DFT results

| crystal | space group | case | method | result |
|---|---|---|---|---|
| KNaLiP7 | P212121 | temperature: 300 | Boltzmann equation in PET-MAD, on a structure that the potential relaxed and DFT didn't | mean phonon thermal conductivity κph at 300 K from the Peierls-Boltzmann equation with a learned interatomic potential 0.37 W/mK; phonon thermal conductivity in the direction of highest conductivity at 300 K from Boltzmann transport calculations with an ML potential 0.44 W/mK; lattice thermal conductivity along the least conductive direction at 300 K (BTE, machine-learned potential) 0.27 W/mK; max/min LTC anisotropy at 300 K (MLIP-BTE) 1.63; average lattice thermal conductivity without isotope scattering at 300 K from the Boltzmann transport equation with a machine-learned interatomic potential 0.37 W/mK; mean relative phonon linewidth at 300 K (BTE, machine-learning potential) 5.70 % |
| Ca₃Y₃Bi₂Se₄ | P3̄m1, no. 164 | - | rev-vdW-DF2 | V/N 27.1 Å^3/atom |